{"compound": "Cs2ZrBr5I", "space_group": "I4mm", "system": "biaxial ε∥ = -0.8%, (100) plane", "method": "PBEsol", "lowest optical phonon frequency at Γ (imaginary shown as negative) [1/cm]": 21.29, "⟨ε∞⟩": 3.844, "n_avg (long-wavelength limit, mean over directions)": 1.961}
{"compound": "BiSCl (bismuth thiochloride)", "space_group": "P3m1", "system": "in the BiSBr lattice", "method": "rVV10", "lowest optical phonon frequency at Γ (imaginary shown as negative) [1/cm]": 91.78}